ordered Sc0.5Al0.5N (Pm, #6), Va_{N}[0] center (site 1 of 8), calculated in a cell of 32 atoms by r2SCAN+D3(BJ) (remark: doubtful) → total spin moment per cell 0.125 Bohr magnetons, maximum atom-resolved spin moment 0.017 Bohr magnetons
Na2ZnGeO4 (Pc, #7), N_{O} center (site 1 of 4), 1 out of 16 by r2SCAN → total spin moment per cell 1 Bohr magnetons, maximum atom-resolved spin moment 0.656 Bohr magnetons
ZnBr2 (P42/nmc), Ga substituting for Zn, 1 in 8 by r2SCAN+D4 → total spin moment per cell 1 Bohr magnetons, maximum atom-resolved spin moment 0.326 Bohr magnetons
RuAl2 (I4/mmm, #139), Ta_{Ru} center, 1 out of 9 by AM05 → total spin moment per cell 0.940 Bohr magnetons, maximum atom-resolved spin moment 0.274 Bohr magnetons
Cs2SiH6 (Fm-3m, #225), H_{i}[0] center, calculated in a cell of 36 atoms by PBEsol → total spin moment per cell 0.938 Bohr magnetons, maximum atom-resolved spin moment 0.039 Bohr magnetons
SnSi10C (Pm), neutral Si vacancy (site 1 of 10), 48-atom cell by HSE06 (remark: doubtful) → total spin moment per cell 0.000 Bohr magnetons, maximum atom-resolved spin moment 0.000 Bohr magnetons
CsGdMnSe3 (Cmcm, #63), Va_{Se}[0] center (next to 1 Mn), calculated in a cell of 36 atoms by PBEsol (remark: not the ground state) → total spin moment per cell 70 Bohr magnetons, maximum atom-resolved spin moment 6.990 Bohr magnetons
Ca3Ga2O6 (I4/mmm, #139), N_{O} center (2-fold site), doped with 4.17% nitrogen by PBEsol → total spin moment per cell 1 Bohr magnetons, maximum atom-resolved spin moment 0.592 Bohr magnetons
Rh2O3(II)-type alumina, Te_{Al} center, 1 out of 16 by PBEsol → total spin moment per cell 1 Bohr magnetons, maximum atom-resolved spin moment 0.215 Bohr magnetons
AgCrO3F (C2/m, #12), N_{O} center (1-fold site), doped with 16.7% nitrogen by PBEsol → total spin moment per cell 1 Bohr magnetons
SbTe (P-3m1, #164), Mo_{Sb} center (site 1 of 3), 1 out of 18 by rVV10 → total spin moment per cell 2.985 Bohr magnetons, maximum atom-resolved spin moment 2.161 Bohr magnetons
LiCaCl3 (R3c, #161), Y_{Ca} center, 1 out of 6 by TM → total spin moment per cell 1 Bohr magnetons, maximum atom-resolved spin moment 0.598 Bohr magnetons
chromium silicon telluride (CrSiTe3) (R-3, #148), Ge_{Si} center, 1 out of 6 by SCAN → total spin moment per cell 18 Bohr magnetons, maximum atom-resolved spin moment 3.301 Bohr magnetons
quadruple perovskite LaFe4Cu3O12, La_{Cu}[0] center, calculated in a cell of 40 atoms by HSE06 (remark: doubtful) → total spin moment per cell 30 Bohr magnetons, maximum atom-resolved spin moment 3.880 Bohr magnetons
Al3B5N5P3 (P1, #1), Va_{P}[0] center (next to 4 B), calculated in a cell of 32 atoms by r2SCAN+D3(BJ)-ATM → total spin moment per cell 1 Bohr magnetons, maximum atom-resolved spin moment 0.137 Bohr magnetons
GdSI, Bi_{S} center in a sheet, 1 out of 12 by HSE06 (remark: doubtful: the run may have ended in a false, metastable or unconverged electronic or spin state) → total spin moment per cell 85 Bohr magnetons
TiGaF5 (C2/c, #15), Va_{Ga}[0] center, calculated in a cell of 28 atoms by WC → total spin moment per cell 1 Bohr magnetons, maximum atom-resolved spin moment 0.363 Bohr magnetons
In7AlP7As (Pm), neutral P vacancy (site 3 of 7), 32-atom cell by TASK (remark: doubtful) → total spin moment per cell 0.333 Bohr magnetons, maximum atom-resolved spin moment 0.054 Bohr magnetons
pyrite-type palladium pernitride, vanadium-on-Pd substitution, 1 out of 16 by r2SCAN+D3(BJ) (remark: doubtful: the moment doesn't fit the electron count, so bands are partly filled on this k-mesh) → total spin moment per cell 2.482 Bohr magnetons, maximum atom-resolved spin moment 1.964 Bohr magnetons
MgVO3 (Cmcm, #63), Cd_{V} center, 1 out of 8 by r2SCAN → total spin moment per cell 5 Bohr magnetons, maximum atom-resolved spin moment 0.820 Bohr magnetons
SnGeSi2O8 (Pm), N substituting for O (site 2 of 8), 6.25% N by LDA → total spin moment per cell 1 Bohr magnetons, maximum atom-resolved spin moment 0.291 Bohr magnetons
scheelite-type zirconium silicate, Au_{Zr} center, 1 out of 8 by PBEsol → total spin moment per cell 1 Bohr magnetons, maximum atom-resolved spin moment 0.370 Bohr magnetons
potassium hexafluorozirconate (K2ZrF6) (C2/c, #15), K_{i}[0] center, calculated in a cell of 54 atoms by r2SCAN+rVV10 → total spin moment per cell 1 Bohr magnetons, maximum atom-resolved spin moment 0.371 Bohr magnetons
Cs2MgH4 (I4/mmm, #139), Va_{H}[0] center (6-fold site), calculated in a cell of 63 atoms by BEEF-vdW → total spin moment per cell 0.999 Bohr magnetons, maximum atom-resolved spin moment 0.021 Bohr magnetons
HgZn5S6 (P3m1, #156), Cl_{S} center (site 5 of 6), 1 out of 24 by BEEF-vdW (remark: doubtful: the moment doesn't fit the electron count, so bands are partly filled on this k-mesh) → total spin moment per cell 0.543 Bohr magnetons, maximum atom-resolved spin moment 0.028 Bohr magnetons
tialite (aluminum titanate), Ru_{Ti} center, doped with 25% ruthenium by r2SCAN → total spin moment per cell 2 Bohr magnetons
NbAu2 (P6/mmm, #191), vanadium-on-Nb substitution, 1 out of 9 by PBEsol (remark: doubtful) → total spin moment per cell 0.664 Bohr magnetons
KHBr2 (P63/mmc), neutral H vacancy, 32-atom cell by r2SCAN → total spin moment per cell 1 Bohr magnetons, maximum atom-resolved spin moment 0.421 Bohr magnetons
Mg2MnCl6, Va_{Cl}[0] center (next to 1 Mg and 2 Mn) in a sheet, calculated in a cell of 27 atoms by vdW-DF → total spin moment per cell 14 Bohr magnetons, maximum atom-resolved spin moment 4.623 Bohr magnetons
scheelite zirconium germanate, B_{Ge} center, 1 out of 8 by PBEsol → total spin moment per cell 1 Bohr magnetons, maximum atom-resolved spin moment 0.148 Bohr magnetons
Ga5Al2As6Sb (R3m, #160), Sb_{i}[0] center, calculated in a cell of 42 atoms by r2SCAN+D3(BJ) (remark: doubtful: the moment doesn't fit the electron count, so bands are partly filled on this k-mesh) → total spin moment per cell 0.698 Bohr magnetons, maximum atom-resolved spin moment 0.168 Bohr magnetons
TlGaF6 (R-3), neutral Tl vacancy, 32-atom cell by r2SCAN+rVV10 → total spin moment per cell 3 Bohr magnetons, maximum atom-resolved spin moment 0.405 Bohr magnetons